Calculated properties

## Nb2Co3Ga in P63/mmc, double counting: fixed, kelvin: 600
r²SCAN+DMFT at 600 K with a fixed double counting results
magnetic-ion PDOS normalized to the total DOS at the poorer DMFT gap edge (0 when the gap is absent or determined by a wide band): 0.00 %

## YbAgGe in P-62m
DFT (PBEsol) results
density ρ: 9.84 g cm⁻³
formation energy with respect to competing phases: -42 meV atom⁻¹
DOS(EF): 1.17 per eV per atom
experiment: density 9.801 g/cm³ (ZrNiAl type, single crystal, 298 K, from room-temperature lattice constants)

## Pd8Se in I4/mmm, (310) surface
r2SCAN meta-GGA results
γ_surf: 1.17 J m-2

## BiCo2O6 in P42/mnm
r2SCAN meta-GGA results
volume per atom: 10.4 A^3/atom

## ordered InSb0.25As0.75 in P-43m
r²SCAN+rVV10 results
density ρ: 5.63 g cm⁻³
formation energy with respect to competing phases: 18 meV atom⁻¹
atomisation energy per atom: 3.12 eV per atom

## ZnGa2GeN4 in I-42m
r²SCAN+rVV10 results
net spin moment: 0.00 μ_B/atom

## Ag3In2 in P-3m1
r2SCAN meta-GGA results
net spin moment: 0.00 μ_B/atom

## GdRu2Si2 in I4/mmm, (001) face, slab: large
RPBE results
ΔE_ads(CO) at the RPBE level: -0.71 eV

## YMoO3 in Pnma, (121) surface
r²SCAN+U results
IP: 4.38 eV

## ZrTa2N in P4/nmm
r2SCAN meta-GGA results
net spin moment: 0.00 μ_B/atom

## SbB3O6 in C2
DD-RSH-CAM with spin-orbit coupling results
calculated Eg: 6.71 eV

## Ba2SiTe2Se2 in P21/m
r²SCAN+rVV10 results
density ρ: 5.11 g cm⁻³
formation energy with respect to competing phases: -17 meV atom⁻¹
atomisation energy per atom: 4.34 eV per atom